HfMn6Co6 (Immm) was studied in DFT-r2SCAN, where its mean Bader basin volume (Hf) equals 15.0 Å³, its mean Bader basin volume (Mn) equals 12.9 Å³ and its mean Bader basin volume (Co) equals 13.2 Å³.
Within DFT-r2SCAN, In3Ta4Y2C3 (No. 15) is found to have an electrons per atom (filled shells, In 5p) of 2.4, a band centre from the Fermi level (filled shells, In 5p) of -3.30 eV, an electrons per atom (filled shells, C 2p) of 3.3 and a band centre from the Fermi level (filled shells, C 2p) of -4.28 eV.
Sn5In2 (No. 166) was studied in DFT-r2SCAN, where its states at the Fermi level equals 0.52 per eV per atom.
Within DFT-r2SCAN, Zn2Tb (No. 74) is found to have a nearest neighbours (Zn–Zn) of 2.55 Å and a nearest neighbours (Tb–Zn) of 3.03 Å.
Within DFT-r2SCAN, Cr3WB2 (No. 42) is found to have a colour CIELAB (L*) of 80, a colour CIELAB (a*) of 1, a colour CIELAB (b*) of 3 and a colour CIELAB (C*) of 3.
Ti6FeCo (I4/mmm) was studied in DFT-r2SCAN, where its interband ε2 (0.5 eV) equals 56, its interband ε2 (0.75 eV) equals 49, its interband ε2 (1 eV) equals 38, its interband ε2 (1.25 eV) equals 31, its interband ε2 (1.5 eV) equals 25 and its interband ε2 (2 eV) equals 23.
Within DFT-r2SCAN, Os3MnZr2 (No. 166) is found to have a states at the Fermi level of 0.68 per eV per atom.
Within DFT-r2SCAN, Zn3MnHf4 (No. 123) is found to have a bulk modulus of 135 GPa.